1. the gas-phase reaction Sn(OtBu)4 + H2S → Sn(OtBu)3(SH) + tBuOH: r2SCAN-D4//PBE0-D3(BJ) (remark: not checked against measurements; the barrier from the reactants' complex may be much higher) single-step enthalpy barrier at 298 K from separated reactants 12.2 kJ/mol
2. HfI4 + Si2H6 → Hf(SiH3)I3 + SiH3I (silylation, gas phase): r2SCAN-D4//ωB97X-D3(BJ) (remark: not checked against measurements) singlet TS enthalpy relative to isolated reactants (T = 298 K) 140.3 kJ/mol
3. gas-phase reaction InEt2(hmds) + HF → InEtF(hmds) + C2H6, hmds: bis(trimethylsilyl)amido: CCSD(T)//PBE0-D3(BJ) (remark: not checked against measurements; the barrier from the reactants' complex may be much higher) single-step enthalpy barrier at 298 K from separated reactants 24.2 kJ/mol
4. vapor-phase conversion of IrH(CO)4 and Al(CH3)3 into Ir(CH3)(CO)4 and AlH(CH3)2 by exchange of ligands: PW6B95-D3(BJ)//ωB97X-D3(BJ) (remark: not checked against measurements) singlet TS enthalpy relative to isolated reactants (T = 298 K) 163.0 kJ/mol